crystal  space group  case  theory  distance from the Rh atom to its nearest neighbour, P (charge +2) [Å]  displacement of the Rh atom from the lattice site (charge +2) [Å]  distance from the Rh atom to its nearest neighbour, P (charge +1) [Å]  displacement of the Rh atom from the lattice site (charge +1) [Å]  distance from the Rh atom to its nearest neighbour, P (charge 0) [Å]  displacement of the Rh atom from the lattice site (charge 0) [Å]
ordered Ga0.25Al0.75P  #215  substitutional Rh on the Ga site, alloy with ordered site occupancies  DD-RSH-CAM  2.26  0.01  2.28  0.08  2.32  0.00